Simulation summary

* WVO4 [No. 31], (100) slab, film thickness 4.2 Å: r2SCAN+rVV10 (remark: doubtful: it includes the strain energy of another functional's geometry) specific surface energy 1.87 J/m²
* Mg2Zn2Al [No. 127], (100) slab, film thickness 6.6 Å: PET-OMAD-S (machine-learned potential) specific surface energy 0.96 J/m²
* ZrPt2Si2 [No. 129], (100) slab, film thickness 3.9 Å: r2SCAN+SOC (remark: doubtful: it includes the strain energy of another functional's geometry) specific surface energy 1.60 J/m²
* Sc5Ir4Pd [P4/mmm], (110) surface, 6.7 Å film: PET-OMAD-S (machine-learned potential) specific surface energy 1.82 J/m²
* Pb3S2I2 [No. 12], (001) slab, film thickness 16.2 Å: HSE06 specific surface energy 0.04 J/m²
* Rb2VCl3F [No. 71], (100) slab, film thickness 6.3 Å: MACE-MPA-0 (machine-learned potential) (remark: not the ground state) specific surface energy 0.23 J/m²
* Mg3Hf2TaN6 [No. 12], (100) slab, film thickness 6.6 Å: HSE06 (remark: doubtful: it includes the strain energy of another functional's geometry) specific surface energy 1.28 J/m²
* Pd5Ni [P4/mmm], (101) surface, 5.3 Å film: r²SCAN specific surface energy 1.85 J/m²
* scandium monosulfide (ScS) [No. 194], (11-20) slab, film thickness 5.4 Å: LDA (remark: doubtful: it includes the strain energy of another functional's geometry) specific surface energy 1.39 J/m²
* V3C2 [No. 63], (010) slab, film thickness 13.9 Å: r2SCAN+rVV10 specific surface energy 4.29 J/m²
* pyrite lithium superoxide, (001) slab, film thickness 7.2 Å: PBEsol (remark: doubtful: the cells may be in different spin or electronic states, so their differences needn't come from the stated change) specific surface energy -0.01 J/m²
* MnP-type zirconium monotelluride, (110) slab, film thickness 10.0 Å: r²SCAN specific surface energy 1.16 J/m²